DFT results

Q: What does LAK on r²SCAN geometries give for an O atom (bonded to 1 In and 2 Zn; 3.30 Å from the defect) at interstitial H (charge +1; as a hydroxyl; nearest metals Zn at 2.4 Å, In at 2.5 Å, In at 2.7 Å, In at 2.7 Å and Zn at 3.6 Å) in low-density non-crystalline InGaZnO<sub>4</sub> (mass density 5.24 g/cm³) (remark: such values missed their lab check; a learned potential made the glass)?
A: The ¹⁷O quadrupolar coupling constant C_Q is 4.78 MHz.